Computed values

Calculations on Mg2InTaO6 (R3, #146) with r2SCAN shifted to the HSE06 gap yield a n(E ⊥ c) at 589 nm of 1.98 and a real part of the refractive index for E ∥ c at 589 nm of 1.94.
Calculations on C14H14MnN4O4 (Iba2, #45) with r2SCAN+rVV10 yield an EFG tensor eigenvalue Vzz for Mn of -4.48 ×10²¹ V/m², an electric field gradient asymmetry η at the manganese nucleus of 0.82, a magnitude of CQ(Mn) of 35.8 MHz and a highest nuclear quadrupole resonance frequency of manganese of 9.74 MHz.
Calculations on WNi2Zn (P4/mmm, #123) with DFT-r2SCAN (remark: metallic, and in good metals electrons carry most of the heat) yield a bulk/shear modulus ratio of 2.22, a longitudinal speed of sound of 5.28 km/s, a speed of sound (transverse waves) of 2.80 km/s, a mean sound velocity vm of 3.13 km/s, a TD of 404 K and a lower limit of lattice thermal conductivity of 1.1 W/m·K.
With DFT-r2SCAN, we obtain for TaVMo2 (Pmma, #51) a width of the hyperbolic frequency range of 0.00 eV and an interband ε2 averaged over 800–2500 nm of 38.